First-principles data

splitting of CCHC(CC)CHCHCC* into co-products CCHCCHCHCC* and C2* on the (0001) face of ruthenium / optB88-vdW//rev-vdW-DF2 (remark: the same calculation in rev-vdW-DF2 missed its lab check) / activation barrier relative to the adsorbed reactant: 1.23 eV
H transfer from adsorbed cyclo[CH$_{2}$CH$_{2}$CH$_{2}$CHCHCH] to the Mo(111) surface to form adsorbed chd, chd: 1,3-cyclohexadiene / rev-vdW-DF2 (remark: this method missed its lab check) / activation barrier relative to the adsorbed reactant: 0.22 eV